Calculated properties

DFT-r2SCAN gives substitutional Si_Ti in the a-Al₂O₃-based stack between TiN(001) electrodes, O excess 5.2 nm⁻² (interface 1, 1.0 Å from the electrode's outermost plane, site bonded to 5 N and 1 O, 8.6×10¹³ /cm²) (remark: one site in one model; the defect moves or rebonds away from this site) a shortest bond length of the Si atom, to O of 1.550 angstrom and a Bader charge of the Si atom of 3.21 e.